* gaseous dichlorodioxochromium (CrO2Cl2), Cr atom (bonded to 2 O and 2 Cl), isolated molecule: RPBE ΔSCF on r2SCAN+rVV10 geometries (remark: functionals disagree widely; less sure for a transition metal in a compound) Cr 2p3/2 core-level shift with respect to Cr bound to 6 C atoms in gaseous Cr(CO)6 4.68 eV